DFT results

| Compound | Symmetry | Theory | Volume [Å³ per atom] |
|---|---|---|---|
| BaThTe₄ | P1̄ | r2SCAN+rVV10 | 33.5 |